DFT results

- Ca2Nb2O7 (space group C2/m): DFT-PBEsol (remark: doubtful) electron effective mass 2.41 mₑ
- BiSb3W2O12 (space group Cm): DFT-PBEsol electron effective mass 1.01 mₑ
- CaPdSeO6 (space group P312): DFT-PBEsol electron effective mass 2.78 mₑ
- MgAg2SiS4 (space group Fmm2): HLE17 electron effective mass 0.32 mₑ
- γ-PdCl2 (space group P21/c), 2D sheet, 1 layer: r²SCAN+rVV10 electron effective mass 0.88 mₑ
- Mg4SnTe4Se (space group Cm): vdW-DF2 electron effective mass 0.92 mₑ
- Ge5Si (space group C2/m): DFT-r2SCAN electron effective mass 0.08 mₑ
- BaSrW2O8 (space group I-4m2): DFT-PBEsol electron effective mass 1.06 mₑ
- MgSn7O8 (space group Amm2): DFT (LDA) electron effective mass 0.47 mₑ
- SnSe (space group P21/m), 2D sheet, 2 layers: HISS (remark: doubtful: the cells may differ in a second way, such as a distortion that only some of them made, so their differences needn't come from the stated change) electron effective mass 0.18 mₑ
- ordered Ga0.2Al0.8P0.2Sb0.8 (space group Imm2): HISS electron effective mass 0.20 mₑ
- LaAgMo2O8 (space group I-4): DFT-PBEsol (remark: doubtful) electron effective mass 1.54 mₑ
- GaB4P4Sb (space group I-4): DFT-PBEsol electron effective mass 0.31 mₑ
- double perovskite Ca2AlNbO6: DFT-PBEsol electron effective mass 1.41 mₑ
- Pb2Mg2As2O8ClF (space group C2): DFT-HSE06 electron effective mass 1.30 mₑ
- ordered ZnAl0.5Ga1.5Se2S2 (space group P222): DFT-PBEsol electron effective mass 0.20 mₑ
- LaH2Cl (space group R-3m), 2D sheet, 1 layer: HISS electron effective mass 1.22 mₑ
- Hf3Pt2Se10 (space group C2/m), 2D sheet, 1 layer: r²SCAN+D3(BJ) electron effective mass 0.82 mₑ
- ordered GaSe0.5S0.5 (space group Pm), 2D sheet, 2 layers: HSE06+D3(BJ) (remark: doubtful) electron effective mass 0.41 mₑ
- CuAlO2 (space group Cmcm): DFT-PBEsol electron effective mass 0.68 mₑ
- RbAgS3 (space group C2/c): r²SCAN+SOC electron effective mass 0.58 mₑ
- HfTeSe4 (space group C2/m), sheet, 3 layers: rVV10 electron effective mass 0.12 mₑ
- Ti2Ni2AlBi (space group I-42d): DFT (LDA) electron effective mass 0.71 mₑ
- CuIrS2 (space group C2/m): DFT-PBEsol (remark: doubtful: the gap is so narrow that the bands may be inverted) electron effective mass 0.50 mₑ